Simulation summary

compound & case & method & remark & min E_seg vs. substitutional solute in bulk NiSi (E_seg < 0: segregation favored) [eV] \\
\hline
nickel substituted for silicon at the (011) twin boundary in MnP-structured NiSi & 0.66 nm² per antisite atom & r2SCAN & not checked against measurements & 0.09 \\